compound  case  functional  remark  result
α-cristobalite SiO2(101) with 4.9 single silanols per nm²  Hf atom (in a molecule with no bond to the surface; bonded to O and 11 C) of intact adsorbed Hf(MeCp)2Me(OMe), coverage 0.61 per nm²  HSE06 ΔSCF on r²SCAN+rVV10 geometries  its lab check passed, but had no case like this; its calibration, in a metal, may not carry over; less sure for a transition metal in a compound  Hf 4f7/2 BE (vs. E_vac of the adsorbate-free surface, one-point calibration to experiment) 21.03 eV
a-HfO2 with OH coverage of 6.7 nm⁻²  surface Hf atom (bonded to 6 O, and to Cl of the adsorbate; 3.3 Å below the adsorbate-free surface's top heavy atom; one of 2 alike) beside intact adsorbed ZrCl4, coverage 0.84 per nm²  PBEsol ΔSCF on r²SCAN+rVV10 geometries  its lab check passed, but had no case like this; one small patch, and a learned potential made the glass; its calibration, in a metal, may not carry over; a bond of the surface opens; less sure for a transition metal in a compound  Hf 4f7/2 BE (vs. E_vac of the adsorbate-free surface, one-point calibration to experiment) 20.33 eV
gaseous tetrakis(dimethylamido)hafnium (Hf(NMe2)4)  Hf atom (bonded to 4 N), isolated molecule  RPBE ΔSCF on r²SCAN+rVV10 geometries  its lab check passed, but lacked some of these elements; its calibration, in a metal, may not carry over; less sure for a transition metal in a compound  Hf 4f7/2 binding energy (referenced to the vacuum level, calibrated to one measured line) 20.01 eV
(10-10)-oriented AlN whose outermost Al atoms each carry one NH2 and whose outermost N atoms each carry one H  Hf atom (in H4HfN2; bonded to 2 N, and to 3 N of the surface) of the adsorbed product of the step N-H* + N-Hf(NH2)3* → (N)2Hf(NH2)2* + NH3 (earlier: HfCl4 binds at N-H and loses Cl as HCl, then NH3 replaces the grafted group's Cl with NH2, releasing HCl (three times)), coverage 1.08 per nm²  r²SCAN ΔSCF on r²SCAN+rVV10 geometries  its lab check passed, but had no case like this; its calibration, in a metal, may not carry over; the product may have lower forms; less sure for a transition metal in a compound  Hf 4f7/2 BE (vs. E_vac of the adsorbate-free surface, one-point calibration to experiment) 20.13 eV
adsorbate-free Mo (110) facet  Hf atom (in C11H13Hf; bonded to H and 11 C, and to 3 Mo of the surface) of reacted HfCp2Me2 (split into C11H13Hf (on Mo) and CH3 (on Mo)), coverage 0.89 per nm²  PBEsol ΔSCF on r²SCAN+rVV10 geometries  its lab check passed, but had no case like this; its calibration, in a metal, may not carry over; other products may be lower; less sure for a transition metal in a compound  binding energy of the Hf 4f7/2 photoemission line (zero at the Fermi level, calibrated using one measured line) 15.25 eV
bare TiN(100) surface  Hf atom (bonded to 4 N, and to N of the surface) of intact adsorbed Hf(NMe2)4, coverage 0.86 per nm²  r²SCAN ΔSCF on r²SCAN+rVV10 geometries  its lab check passed, but had no case like this; its calibration, in a metal, may not carry over; less sure for a transition metal in a compound  binding energy of the Hf 4f7/2 photoemission line (zero at the Fermi level, calibrated using one measured line) 15.95 eV
bare alpha-Al2O3 (0001)  Hf atom (in Cl3Hf; bonded to 3 Cl, and to 3 O of the surface) of the adsorbed product of the step HfCl4 → HfCl3* + Cl*, coverage 0.73 per nm²  HSE06 ΔSCF on r²SCAN+rVV10 geometries  its lab check passed, but had no case like this; its calibration, in a metal, may not carry over; the product may have lower forms; less sure for a transition metal in a compound  Hf 4f7/2 BE (vs. E_vac of the adsorbate-free surface, one-point calibration to experiment) 22.42 eV
H/Si(100)-(2×1) (1 ML, one H per dimer atom)  Hf atom (in C9H17HfN2; bonded to 2 N and 5 C, and to Si of the surface) of the adsorbed product of the step Si-H* + HfCp(NMe2)3 → Si-Hf(C5H5)(NMe2)2* + HNMe2, coverage 0.85 per nm²  HSE06 ΔSCF on r²SCAN+rVV10 geometries  its lab check passed, but had no case like this; its calibration, in a metal, may not carry over; the product may have lower forms; less sure for a transition metal in a compound  Hf 4f7/2 BE (vs. E_vac of the adsorbate-free surface, one-point calibration to experiment) 20.25 eV
β-Si3N4(0001) (6.0 NH2/nm², 6.0 NH/nm²)  Hf atom (in C6H18HfN3; bonded to 3 N, and to 2 N of the surface) of the adsorbed product of the step N-Hf(NEtMe)3* + NH3 → N-Hf(NH2)(NEtMe)2* + HNEtMe (earlier: Hf(NEtMe)4 binds at N-H and loses NEtMe as HNEtMe), coverage 0.67 per nm²  HSE06 ΔSCF on r²SCAN+rVV10 geometries  its lab check passed, but had no case like this; its calibration, in a metal, may not carry over; the product may have lower forms; less sure for a transition metal in a compound  Hf 4f7/2 BE (vs. E_vac of the adsorbate-free surface, one-point calibration to experiment) 19.11 eV
adsorbate-free Al (111) facet  Hf atom (bonded to 4 Cl, and to 3 Al of the surface) of intact adsorbed HfCl4, coverage 0.91 per nm²  PBEsol ΔSCF on r²SCAN+rVV10 geometries  its lab check passed, but had no case like this; its calibration, in a metal, may not carry over; less sure for a transition metal in a compound  binding energy of the Hf 4f7/2 photoemission line (zero at the Fermi level, calibrated using one measured line) 15.68 eV
bare m-ZrO2(-111) surface  Hf atom (bonded to 4 Cl, and to 2 O of the surface) of intact adsorbed HfCl4, coverage 0.75 per nm²  r²SCAN ΔSCF on r²SCAN+rVV10 geometries  its lab check passed, but had no case like this; partly dissociated, with a bond stretched by over 18%; its calibration, in a metal, may not carry over; less sure for a transition metal in a compound  Hf 4f7/2 BE (vs. E_vac of the adsorbate-free surface, one-point calibration to experiment) 22.10 eV